According to PBEsol0, InAlN2 (Cm) has a calculated band gap of 3.00 eV. Measurements on Al0.5In0.5N (alloy, wurtzite, P63mc) find an optical gap of 2.56 eV (film, sputtered on sapphire, degenerate n-type 10^20-10^21 cm-3, Burstein-Moss shifted). According to DFT-PBE, MgZnSi2O6 (C2/c) (shear strain of +0.75% between the [100] and [010] directions) (remark: doubtful) has a hole mass (harmonic mean over directions) of 6.088 m_e. According to MS2, Sn5SiGe6 (P3m1) (-1% biaxial strain in the (11-20) plane) has a volume of 27.0 Å³/atom. At the DFT-PBEsol level, LiSr4Mg (I422) (+3% biaxial strain in the (100) plane) shows a lattice constant c of 7.143 Å, a density of 2.424 g/cm³, a mean distance to the nearest neighbour of 3.611 Å, a shortest distance from Sr to its first shell of neighbours of 3.630 Å, a longest distance from Sr to its first shell of neighbours of 4.669 Å and a strain normal to the (100) plane of -3.538 %. At the DFT-PBE level, Ni3Al4 (C2/m) (uniaxial strain ε = +2% along [010]) shows a calculated band gap of 0.00 eV. According to DFT (LDA), Ge2Ga2Se5 (P-3m1) has a formation energy of -0.36 eV/atom. According to AM05, Li3AuB4C4 (P2/m) (lattice fixed to that of Li3AgB4C4) has a density of states within about 0.4 eV of the Fermi level of 0.055 states/eV per atom. According to HSE06@PBE, YLuSi2O7 (C2) ((001)-plane biaxial strain: +1.6%) has a calculated smallest direct gap of 6.353 eV. According to r2SCANh, CdHg4Te5 (I-4m2) has a calculated smallest direct gap of 0.169 eV. When Hg0.8Cd0.2Te (alloy, F-43m) is measured, the band gap is 0.16 eV (298 K, optical absorption). At the DFT-PBE level, NbPtS4 (P2/m) (remark: doubtful: it includes the strain energy of another functional's geometry) shows a formation energy of -0.56 eV/atom. At the DFT-PBEsol level, TiCrN2 (P-3m1) ((0001)-plane biaxial strain: +1%) shows a volume of 9.0 Å³/atom. According to DFT-PBEsol, MgS (P4/nmm) (at 2 GPa) has a density of 2.528 g/cm³, a mean distance to the nearest neighbour of 2.478 Å and a mean distance from the Mg site to its 8 nearest neighbours of 2.805 Å. When MgS (Fm-3m) at ambient pressure is measured, the density is 2.66 g/cm³ (calculated from X-ray cell). At the SevenNet-l3i5 (machine-learned potential) level, ZrV2W3 (Cmmm) shows a shear modulus (Hill average) of 45.53 GPa and a Young's modulus (Hill average) of 128.1 GPa. At the MACE-MPA-0 (machine-learned potential) level, AuBiSn2O6 (Pmm2) shows a volume of 14.6 Å³/atom. At the CHGNet 0.3.0 (machine-learned potential) level, B1 MgSe shows a longitudinal speed of sound in a polycrystal of 4.293 km/s, a transverse speed of sound in a polycrystal of 1.638 km/s and an elastic Debye temperature of 201.2 K. At the DFT (LDA) level, Cd2SnZnO4 (Pmm2) shows a calculated smallest direct gap of 1.576 eV. At the PBE+D3(BJ) level, W2S3Te (Imm2) (ε_biax = +2.4% in the (010) plane, all other strains zero) shows an electron effective mass of 0.41 m_e. At the DFT-PBE level, In2TeS (Fmmm) (+3.6% shear strain between [100] and [010]) shows an energy relative to the unstrained cell of 0.958 meV/atom and a shear stress of 0.270 GPa. At the DFT-PBE level, rocksalt YbS (Fm-3m) shows a static dielectric constant of 12.0. Measurements on it find a static permittivity of 9.6 (77 K). At the PBE+D3(BJ) level, In3Ga5TeSe7 (Cm) ((100)-plane biaxial strain: +1.6%) shows a volume of 27.6 Å³/atom. At the DFT-HSE06 level, cubic perovskite KNiF3 (Pm-3m) (-1.5% biaxial strain in the (001) plane) shows a calculated band gap of 6.16 eV. As measured, unstrained KNiF3 (cubic perovskite, Pm-3m) has a band gap of 6.2 eV (approximate value). According to HSE06@PBE, CdZn3Te4 (Cm) (ε_biax = -2.25% in the (001) plane, all other strains zero) has a calculated band gap of 2.04 eV. According to EAM (force field), FeCo6Ni5 (P3m1) has a volume of 11.1 Å³/atom. At the DFT-PBEsol level, ZrTi3V2N6 (Pmm2) ((001)-plane biaxial strain: -0.8%) shows a lattice constant a of 2.967 Å, a lattice constant b of 4.211 Å, a lattice constant c of 9.021 Å, a density of 6.199 g/cm³, a mean distance to the nearest neighbour of 2.071 Å and a shortest distance from N to its first shell of neighbours of 2.021 Å. According to DFT-PBE, HgInGaTe4 (I-4) ((001)-plane biaxial strain: +0.75%) has a lowest optical phonon at the zone centre (negative if imaginary) of 38.28 cm⁻¹. At the DFT-r2SCAN level, HfTiSbP (P63mc) shows a volume of 19.3 Å³/atom. At the DFT-PBE level, Co2PdNi (Pmmm) (remark: without LO-TO splitting) shows a highest zone-center phonon of 245 cm-1. At the DFT-PBEsol level, Cu2CoSnS4 (Fmm2) (+3% strain along the [001] axis, no transverse cell relaxation) shows a magnetic moment of 0.00 μB/atom. According to DFT-PBEsol, NaFeO2 (C2/m) has a lattice constant a of 5.328 Å, a lattice constant c of 5.588 Å, a density of 4.426 g/cm³, a β of the conventional cell of 108.9 °, a shortest distance from Na to its first shell of neighbours of 2.353 Å and a longest distance from Na to its first shell of neighbours of 2.371 Å. As measured, NaFeO2 (phase not stated) has a density of 4.05 g/cm³. According to r2SCAN+D4, In2O3 (Pbcn) (remark: doubtful: it includes the strain energy of another functional's geometry) has an energy relative to the Ia-3 structure of 33.14 meV/atom. At the DFT-PBEsol level, HFeS2 (Cmcm) (at a pressure of 9 GPa) (remark: doubtful) shows a longest distance from H to its first shell of neighbours of 1.585 Å and a change in volume of -6.679 %. At the DFT-r2SCAN level, Pb4IBr7 (Cm) shows a mean distance from the Pb site to its 6 nearest neighbours of 3.067 Å.